Computed values

formula  symmetry  method  remark  E_mix (ref. HfZrO4 and HfTiO4, both Pc) [meV atom⁻¹]
Hf2ZrTiO8  P1  r2SCAN  doubtful: it includes the strain energy of another functional's geometry  12.35